Computed values

When the (001) surface of RbNb4Br11 (Pmma) (ending in half a plane of Rb over Br) is calculated with r²SCAN+rVV10, the E_surf is 0.15 J/m². We ran r²SCAN+rVV10 with HSE06 band edges on N on the S site (N_{S}) in ordered MoSe1.5S0.5 (No. 156) (in the growth that favours it most) and found that its defect formation energy of the 0 charge state for E_F at the valence band edge is 1.67 eV and its defect formation energy of the -1 charge state for E_F at the valence band edge is 1.99 eV. We ran r²SCAN on a Zr3Pt4(10-11) slab (No. 148) (Pt-terminated, with Zr, Zr, Pt and Pt beneath and, on the other side, Pt-terminated, with Zr2Pt beneath) and found that its average surface formation energy is 1.88 J/m² and its average isotropic surface stress (positive = tensile) is 1.7 N/m. We ran r²SCAN+rVV10 on a random mixed crystal of SixCr1−xSe2 (x = 0.75) (No. 14) and found that its formation energy is -0.45 eV per atom. When a MgVN2(110) slab (No. 13) (N-terminated, with Mg beneath, from the bulk band edges) is calculated with r²SCAN, the VBM depth below vacuum is 3.94 eV. We ran r²SCAN on a Sc2CuAl(100) slab (No. 123) (CuAl-terminated, with 2 Sc beneath) and found that its electron work function is 4.26 eV. When the Cd self-interstitial (Cd_{i}) in ordered Cd0.5Zn0.5Te (No. 8) (in the growth that favours it most) is calculated with r²SCAN+rVV10 with HSE06 band edges, the defect formation energy at mid-gap is 1.64 eV. When Si_{i} migration in zinc-blende BAs (No. 216) (charge state 0) is calculated with HSE06, the barrier to long-range migration in three dimensions is 1.90 eV. When an antiperovskite Ca3SnO(210) slab (terminated by a half-occupied layer of CaSn, with Ca2O beneath, from the bulk band edges) is calculated with HSE06, the VBM depth below vacuum is 3.04 eV. When ordered Bi2Te2.5S0.5 (No. 8) is calculated with r²SCAN+rVV10, the vertical distance between the top and bottom atoms of a layer is 7.66 Å, the centre-to-centre layer separation in the crystal is 10.37 Å and the shortest interlayer contact distance d_min is 3.74 Å. We ran HSE06 on Te4O9 (R-3) and found that its calculated energy band gap of an isolated layer is 4.18 eV. When an AuIn2(100) slab (No. 11) (In-terminated, with In, Au, Au, In, In, In, In and Au beneath) is calculated with r²SCAN, the E_surf is 0.44 J/m². We ran r²SCAN on a BaDy2PdO5(101) slab (No. 127) (Dy-terminated, with 2 O beneath, from the bulk band edges) (remark: 4f levels left out) and found that its CBM depth below vacuum is 1.72 eV. When the (10-1) surface of Sc5Se6 (C2/m) (ending in Sc5Se6 over Sc5Se6) is calculated with r²SCAN, the mean tensile surface stress (τ_11 + τ_22)/2 is 1.4 N/m. We ran r²SCAN on an ordered LaIn0.5Ga0.5(001) slab (No. 123) (In-terminated, with La beneath) and found that its electron work function is 3.95 eV. We ran r²SCAN+U on a Ni3(BO3)2(010) slab (No. 58) (O-terminated, with a half-occupied layer of B, 2 O and 3 Ni beneath) and found that its E_surf is 1.59 J/m². When a Cs2TlBr5(100) slab (No. 62) (terminated by a half-occupied layer of Cs, with Cs, 3 Br, 3 Br, a half-occupied layer of Cs and Tl beneath, from the bulk band edges) is calculated with HSE06, the VBM depth below vacuum is 5.15 eV. We ran r²SCAN on a dilute Cu solute in Nb5Te4 (I4/m) (remark: it replaces Nb; with a chemical potential of 0.0 eV for the replaced atom) and found that its solution energy relative to the elemental solute is 0.41 eV. We ran r²SCAN+rVV10 on an excess electron self-trapped as a small polaron in 1T-ZrSe2 (No. 164) (remark: no self-trapped carrier was found) and found that its self-trapping energy E_ST is 0.00 eV. When F on the Se site (F_{Se}) in MgBeSe2 (No. 122) is calculated with r²SCAN with HSE06 band edges, the unpaired-spin count for q = +1 is 0.00, the unpaired-spin count for q = 0 is 1 and the unpaired-spin count for q = -1 is 0.00. We ran PBE0 on the Ta-Ga pair (Ta_{Hf}–Ga_{Hf}) in ordered Hf0.5Zr0.5O2 (No. 7) (an ordered alloy) (remark: some electrons of Ga_Hf–Ta_Hf(-4) may be the host's own; the host may rearrange around Ga_Hf–Ta_Hf(-4)) and found that its metastable (3-/4-) thermodynamic transition level above the valence band edge is 5.68 eV. When antisite P on the O sublattice (P_{O}) in LaZnPO (No. 129) is calculated with r²SCAN with HSE06 band edges, the (3+/+) thermodynamic transition level above the valence band edge is 0.65 eV, the (3+/+) thermodynamic transition level below the conduction band edge is 0.78 eV, the (+/-) thermodynamic transition level above the valence band edge is 0.99 eV and the (+/-) thermodynamic transition level below the conduction band edge is 0.44 eV. When a B-site vacancy (V_{B}) in Ba2BN2F (No. 62) (in the growth that favours it most) is calculated with r²SCAN with HSE06 band edges, the defect formation energy at mid-gap is 0.67 eV. When Al on Sn's site in Lu2Sn2O7 (Fd-3m) (in the growth that favours it most) is calculated with r²SCAN with HSE06 band edges (remark: further charges may be stable), the defect formation energy of the +2 charge state for E_F at the valence band edge is 0.46 eV, the defect formation energy of the +1 charge state for E_F at the valence band edge is 1.13 eV, the defect formation energy of the 0 charge state for E_F at the valence band edge is 1.67 eV and the defect formation energy of the -1 charge state for E_F at the valence band edge is 2.63 eV.